First-principles data

Q: What does r2SCAN meta-GGA give for Sc₃Cu (Immm)?
A: The volume-normalised absorption cross-section of a small spherical particle in water over 400–700 nm is 22 μm²/μm³ and the volume-normalised absorption cross-section of a small spherical particle in water over 700–1350 nm is 7.7 μm²/μm³.

Task: estimate the r²SCAN shifted to the HSE06 gap result for Na2PaTaN4 (P2/m).
Answer: index of refraction at 589 nm for light polarized perpendicular to the ab-plane 2.34, b-axis refractive index at 589 nm 3.03 and refractive index along the a axis at 589 nm 3.09

Task: estimate the r²SCAN+rVV10 result for Y₆BiSb₃Te₂ (C2/m).
Answer: single-crystal elastic constant C11 151 GPa, single-crystal elastic constant C12 20.0 GPa, single-crystal elastic constant C13 24.5 GPa, single-crystal elastic constant C22 117 GPa, single-crystal elastic constant C23 60.8 GPa and single-crystal elastic constant C33 111 GPa

Task: estimate the r²SCAN+rVV10 result for recoil-free γ-ray resonance absorption by antimony-121 in Ba₂ScSb₂ (Ibam).
Answer: Sb isomer shift relative to InSb 1.33 mm/s, Sb Mössbauer quadrupole coupling constant e²qQ -3.49 mm/s, Sb-site Vzz 7.97 ×10²¹ V/m² and antimony electric field gradient (EFG) asymmetry parameter 0.24